Computed values

Within r²SCAN+rVV10, a slab model of the orthorhombic Pbcn Hf0.5Zr0.5O2 (110) surface (free-standing, 2 cation layers) (clean slab, Hf and Zr on alternating planes, indexed to a 5.0 × 5.7 × 5.2 Å bulk cell) (remark: not checked against measurements; the film left that phase as it relaxed, and what it became depends on the search) is found to have a mean QTAIM charge of the cations in cation plane 1 from the surface (top and bottom averaged) of 2.62 e.